According to r2SCAN ΔSCF on r2SCAN+rVV10 geometries, a surface Al atom (bonded to 2 F and O, and to F of the adsorbate; level with the adsorbate-free surface's top heavy atom) beside reacted CF2 (split into CF (on Al and O) and F (on Al)) on non-crystalline Al2O3 carrying 7.2 fluorine atoms per nm² of surface (coverage 0.90 per nm²) (remark: its lab check passed, but had no case like this; one small patch, and a learned potential made the glass; the surface is metastable, as it has a lower form; its calibration, in a metal, may not carry over; other products may be lower) has a binding energy Eb of the aluminum 2p3/2 level with respect to the vacuum level of the surface without adsorbates (calibrated to one measured line) of 81.30 eV.
According to RPBE ΔSCF on r2SCAN+rVV10 geometries, a surface Al atom (bonded to 9 Al, and to Co of the adsorbate; 0.2 Å above the adsorbate-free surface's top heavy atom; one of 3 alike) beside the adsorbed product of the step CoCp(CO)2 → Co(C5H5)(CO)* + CO* on bare Al(111) slab (coverage 0.91 per nm²) (remark: its lab check passed, but had no case like this; the product may have lower forms) has an EB(Al 2p3/2) (EF = 0, calibrated to one experimental line) of 72.83 eV and an Al 2p3/2 core-level shift with respect to the substrate line of 0.18 eV.
According to HSE06 ΔSCF on r2SCAN+rVV10 geometries, a surface Al atom (bonded to 3 N, and to F of the adsorbate; 0.8 Å below the adsorbate-free surface's top heavy atom; one of 3 alike) beside reacted F2 (split into 2 × F (on Al)) on clean AlN(10-10) (coverage 1.08 per nm²) (remark: its lab check passed, but had no case like this; its calibration, in a metal, may not carry over; other products may be lower) has a binding energy Eb of the aluminum 2p3/2 level with respect to the vacuum level of the surface without adsorbates (calibrated to one measured line) of 78.07 eV.